PW91 gives HfZrBr6Cl2 in P1 (remark: doubtful: it includes the strain energy of another functional's geometry) an energy of mixing from HfZrCl8 and HfZrBr8 in the P2 structure of -0.381 meV/atom.
PBE+D3(BJ) gives HfZrBr4Cl4 in P2 an energy of mixing from HfZrCl8 and HfZrBr8 in the P2 structure of 0.301 meV/atom.